Simulation summary

r2SCAN+rVV10//rev-vdW-DF2 gives the reaction RhCl(CO)2* + AlI2* → Rh(CO)2* + AlClI2* on Al/Rh-terminated RhAl(110) (remark: this method puts whole depositions too far uphill; a pose with a barely broken bond is lower) a surface reaction energy ΔE, each adsorbate in its own cell of -0.73 eV.
optB88-vdW//r2SCAN+rVV10 gives the reaction O-[C3H7Cl2Si]* + MoCl5 → O-MoCl4* + [C3H7Cl2Si]Cl at a full inhibitor layer of trichloro(propyl)silane (bound by Si(nPr)Cl3 + H* → SiC3H7Cl2* + HCl; 2.7 per nm²), less one molecule per cell, on amorphous Al$_2$O$_3$ with 7.2×10¹⁴ OH/cm² (1.11 nm² of surface per supercell) (remark: not checked against measurements; one patch of a glass that a learned potential made; the slab has a lower form) a reaction energy from the separated reactants to the adsorbed products of -0.73 eV and a reaction energy from the separated reactants to the separated products of -0.15 eV.
optB88-vdW//rev-vdW-DF2 gives the reaction SiClI(a) → SiI(a) + Cl(a) on RhSi(011) in the MnP structure with Si termination (axes b < a < c) (remark: not checked against measurements) a surface reaction energy ΔE, each adsorbate in its own cell of 0.01 eV.
rev-vdW-DF2//r2SCAN+rVV10 predicts that the reaction ethanedithiol → C2H5S2* + H* (by S-H scission; ethanedithiol = 1,2-ethanedithiol) on Ru (0001), bare (1.01 nm² of surface per supercell) (remark: not checked against measurements) has an annealed-surface reaction energy, separated reactants to adsorbed products of -3.91 eV.
RPBE//rev-vdW-DF2 predicts that the decomposition of surface-bound SiCl$_3$OH to surface-bound SiCl$_3$ and OH on silicon-terminated Mo$_5$Si$_3$(110) (remark: not checked against measurements) has a surface reaction energy ΔE, each adsorbate in its own cell of -0.16 eV.
rev-vdW-DF2 predicts that the reaction Ru(Me-amd)2* + H* → Ru(Me-amd)* + HMe-amd* on Al-terminated RuAl(100) (HMe-amd: N,N'-dimethylacetamidine, Me-amd: N,N'-dimethylacetamidinate) (remark: this method puts whole depositions too far uphill) has a surface reaction energy ΔE, each adsorbate in its own cell of 0.66 eV.
RPBE//r2SCAN+rVV10 predicts that the reaction BH3(g) + Cl* → BH2* + HCl(g) (exchange with a surface group; the two bonds swap partners) at a surface Si atom on Cl-covered Si(110) (1.25 nm² cell) (remark: not checked against measurements; includes the strain of a crowded layer) has a reaction energy from separated reactants to separated products of 0.19 eV.
rev-vdW-DF2 gives the bond scission of adsorbed CF$_2$ that gives CF* and F* on rhodium (211) (remark: not checked against measurements) a surface reaction energy ΔE, each adsorbate in its own cell of -0.86 eV.
rev-vdW-DF2 gives the reaction Al(Cp)* → Al* + (Cp)* on Al/Ir-terminated IrAl(110) (remark: this method puts whole depositions too far uphill) a surface reaction energy ΔE, each adsorbate in its own cell of 0.46 eV.
rev-vdW-DF2 gives the dissociation of adsorbed TiBr into adsorbed Ti and Br on Al-terminated Al$_3$Ti(110) (remark: this method puts whole depositions too far uphill; the program warned about an electronic state) a surface reaction energy ΔE, each adsorbate in its own cell of 0.86 eV.
r2SCAN+rVV10//rev-vdW-DF2 predicts that SiCl$_2$F_ads → SiCl$_2$_ads + F_ads on silicon-terminated TaSi$_2$(10$\bar{1}$2) (remark: not checked against measurements) has a surface reaction energy ΔE, each adsorbate in its own cell of 0.31 eV.
r2SCAN+rVV10 predicts that the reaction [C5H7O2]* + Ru(tmm)(CO)3 → [C5H7O2]Ru(tmm)(CO)2* + CO (Ru(tmm)(CO)3 = tricarbonyl(trimethylenemethane)ruthenium) at a full inhibitor layer of acetylacetone (enol) (bound by Hacac → C5H7O2* + ½ H2; 2.7 per nm²) on Co (0001), bare (1.47 nm² of surface per supercell) (remark: not checked against measurements; the separated products may be too high) has a reaction energy from the separated reactants to the separated products of 1.45 eV.
r2SCAN+rVV10//rev-vdW-DF2 predicts that the surface dissociation step C$_2$H$_5$* + * → C$_2$H$_4$* + H* on Al/Sc-terminated Al$_3$Sc(111) (remark: not checked against measurements) has a surface reaction energy ΔE, each adsorbate in its own cell of -0.04 eV.
RPBE//rev-vdW-DF2 predicts that the reaction cyclo[CCHCHCHCH]* → CHCHCHCHC* on Si-terminated tetragonal MoSi2(112) (remark: not checked against measurements; the surface itself rearranges) has a surface reaction energy ΔE, each adsorbate in its own cell of -0.12 eV.
r2SCAN+rVV10 gives the reaction Ru(tmm)(CO)3 → Ru(tmm)(CO)2* + CO (Ru(tmm)(CO)3 = tricarbonyl(trimethylenemethane)ruthenium) at a full inhibitor layer of dichlorodimethylsilane (bound by SiMe2Cl2 + H* → SiC2H6Cl* + HCl; 2.6 per nm²), less one molecule per cell, on a-Si$_3$N$_4$ surface bearing 4.3 NH$_2$ groups and 4.3 NH groups per nm² (1.16 nm² of surface per supercell) (remark: not checked against measurements; its edge-sharing tetrahedra may be unusually reactive; one patch of a glass that a learned potential made; the slab has a lower form) a reaction energy from the separated reactants to the adsorbed products of 0.83 eV and a reaction energy from the separated reactants to the separated products of 0.92 eV.
optB88-vdW//rev-vdW-DF2 gives the reaction Ti(NH3)Br3* → Ti(HBr)(NH2)Br2* on N/Ti-terminated TiN(100) (remark: this method puts whole depositions too far uphill) a surface reaction energy ΔE, each adsorbate in its own cell of 1.29 eV.
ωB97M-V//r2SCAN+rVV10 predicts that the reaction O-[C6H11]* + HfCl4 → O-HfCl3* + [C6H11]Cl at a full inhibitor layer of 3-hexyne (bound by hexyne + H* → C6H11*; 2.5 per nm²) on amorphous HfO$_2$ with 6.7×10¹⁴ OH/cm² (1.19 nm² of surface per supercell) (remark: not checked against measurements; one patch of a glass that a learned potential made; the separated products may be too high) has a reaction energy from the separated reactants to the separated products of -0.65 eV.
rev-vdW-DF2 predicts that the reaction MoCpN* → Mo(Cp)* + N* on Mo(110) (remark: this method puts whole depositions too far uphill) has a surface reaction energy ΔE, each adsorbate in its own cell of 0.36 eV.
rev-vdW-DF2 predicts that the reaction Co(acac)3* → Co(CH3C(O)CHC(CH2)O)(acac)2* + H* on Si-terminated CoSi2(111) (acac: acetylacetonate) (remark: this method puts whole depositions too far uphill) has a surface reaction energy ΔE, each adsorbate in its own cell of -0.97 eV.
r2SCAN+rVV10//rev-vdW-DF2 predicts that cyclo[CH(SiH)CHCHCHCH](ads) → cyclo[CH(Si)CHCHCHCH](ads) + H(ads) on the Si-terminated (111) surface of C54-TiSi$_2$ (remark: not checked against measurements) has a surface reaction energy ΔE, each adsorbate in its own cell of 0.03 eV.
ωB97M-V//r2SCAN+rVV10 gives the reaction Hacac → acac* + H* (by O-H scission, opening one of the surface's Si-O bonds; Hacac = acetylacetone (enol)) on amorphous SiO$_2$ with 4.1×10¹⁴ OH/cm² (1.45 nm² of surface per supercell) (remark: not checked against measurements; one patch of a glass that a learned potential made; the slab has a lower form) a reaction energy from the separated reactants to the adsorbed products of -1.05 eV.
r2SCAN+rVV10//rev-vdW-DF2 gives the bond scission of adsorbed CHCHCHCCHCO that gives CCHCHCCHCO* and H* on iridium (111) (remark: not checked against measurements) a surface reaction energy ΔE, each adsorbate in its own cell of 0.11 eV.
HSE06-D3(BJ)//r2SCAN+rVV10 gives the etch step *Sr + *OH + HI(g) → *Sr-I + H2O(g) (HI turning OH into H2O, with its I going to Sr) on hydroxylated tetragonal SrTiO3(001), SrO-ended, with 3.3 OH that bridge two Sr and 3.3 lattice OH per nm² (periodic surface cell, 1.21 nm² in area) (remark: not checked against measurements; the surface is metastable, as it has a lower form) a reaction energy from the separated reactants to the separated products of -1.58 eV.
rev-vdW-DF2 predicts that the reaction Co(CH3C(O)CHC(CH2)O)(acac)2* → Co(acac)2* + CH3C(O)CHC(CH2)O* on Al/Co-terminated CoAl(110) (acac: acetylacetonate) (remark: this method puts whole depositions too far uphill; close to its periodic image, so may depend on the cell's size) has a surface reaction energy ΔE, each adsorbate in its own cell of -0.67 eV.
optB88-vdW//r2SCAN+rVV10 predicts that the reaction C6H6N* + H* → aniline at a full inhibitor layer of aniline (bound by aniline + OH* → C6H6N* + H2O; 3.6 per nm²) on model of the native oxide film on cobalt, wurtzite CoO(0001) with bridging OH at a surface density of 5.7 nm⁻² (1.40 nm² of surface per supercell) (remark: r2SCAN+rVV10 missed its lab check on layers' densities and losses; other bonds change too; this method nearly closes the oxide's gap) has a reaction energy to the separated products of 1.61 eV and a by-product desorption energy of 1.24 eV.
r2SCAN+rVV10 gives the reaction [C4H4N]* + HfCp(NMe2)3 → NMe2* + [C4H4N]Hf(C5H5)(NMe2)2* (HfCp(NMe2)3 = (cyclopentadienyl)tris(dimethylamido)hafnium) at a full inhibitor layer of pyrrole (bound by pyrrole → C4H4N* + ½ H2; 4.0 per nm²) on Cu (111), bare (1.48 nm² of surface per supercell) (remark: not checked against measurements; a surface atom is drawn up, over an unknown barrier) a reaction energy from the separated reactants to the adsorbed products of 0.26 eV.
rev-vdW-DF2 gives the reaction HCl* → Cl* + H* on Ni/Si-terminated NiSi(111) precovered with 2.6 Si per nm² (slab area 1.16 × 10⁻¹⁴ cm² per cell) (remark: not checked against measurements) a surface reaction energy ΔE, each adsorbate in its own cell of -1.32 eV.
RPBE//rev-vdW-DF2 gives the reaction Al(Me-amd)Cl* → AlCl* + Me-amd* on Al-terminated θ-CuAl2(001) (Me-amd: N,N'-dimethylacetamidinate) (remark: this method puts whole depositions too far uphill) a surface reaction energy ΔE, each adsorbate in its own cell of 0.06 eV.
optB88-vdW//rev-vdW-DF2 predicts that the reaction SiF2N(CH3)2* → SiFN(CH3)2* + F* on Si-terminated NbSi2(10-12) (remark: not checked against measurements) has a surface reaction energy ΔE, each adsorbate in its own cell of 0.55 eV.
r2SCAN on r2SCAN+rVV10 geometries predicts that the reaction Si-N + HF → Si-F + H-N of one molecule with one Si-N bond in amorphous Si4O5N2 (at one 1.71 Å bond picked as typical, with the attacked Si bonded to 1 O and 3 N, and the leaving N to 3 Si at angles of 113° and 119° to the bond) (remark: the same calculation in r2SCAN+rVV10 missed its lab check on reaction energies; a learned potential made the glass; the attacked bond doesn't fully break) has an E(product) − E(empty glass) − E(free molecule) of 0.46 eV.
r2SCAN+rVV10//rev-vdW-DF2 predicts that cyclo[C(CCH$_3$)CHCHCHCH]* + * → cyclo[C(CCH$_3$)CCHCHCH]* + H* on NiAl(110) (Al/Ni-terminated) (remark: not checked against measurements) has a surface reaction energy ΔE, each adsorbate in its own cell of -0.10 eV.
r2SCAN+rVV10 gives the reaction MoOF4 → MoOF3* + F* on amorphous TiO2 with 4.1 OH per nm² (1.46 nm² cell) (remark: not checked against measurements; one patch of a glass that a learned potential made) a reaction energy from the separated reactants to the adsorbed products of -1.43 eV.